PET-MAD-S 1.6 (machine-learned potential) gives Nb₆BiSb (Pm3̄) an energy of mixing ΔE_mix (reference states: Nb₃Bi and Nb₃Sb, both in space group Pm3̄n) of -0.360 meV per atom.